r²SCAN predicts that the (110) surface of Cs16ClF15 (Fm-3m) has an ionisation energy of 5.5 eV.
r2SCAN+rVV10 gives the (10-1) surface of PbTi2O6 (C2/m) an ionisation energy of 7.3 eV.
r2SCAN+rVV10 gives the (111) surface of Mg3As2 (Ia-3) an ionisation energy of 4.5 eV.
r²SCAN predicts that the (001) surface of Ag2MgSnS4 (I-42m) has an ionisation energy of 5.5 eV.
r²SCAN predicts that a ZrCuSiAs-type LaZnAsO(102) slab has an ionisation energy of 3.7 eV.
r²SCAN predicts that a monoclinic Ca3SnSi2O9(10-2) slab (P21/c) has an ionisation energy of 5.7 eV.
r²SCAN gives the (001) surface of K2CuVSe4 (Fddd) an ionisation energy of 4.5 eV.
r2SCAN+rVV10 gives a tetragonal BaIn2Te4(100) slab (I422) an ionisation energy of 5.7 eV.
r²SCAN predicts that the (001) surface of Ca2HfO4 (Pbca) has an ionisation energy of 4.8 eV.
r2SCAN+rVV10 gives the (010) surface of PbS (Cmcm) an ionisation energy of 4.6 eV. Measurements on PbS (Fm-3m) find an ionisation energy of 5 eV (photoemission threshold).
r²SCAN predicts that a rhombohedral LiBe4P3(0001) slab (R-3m) has an ionisation energy of 3.0 eV.
r²SCAN gives the (110) surface of BaSrBiInO6 (F-43m) an ionisation energy of 6.0 eV.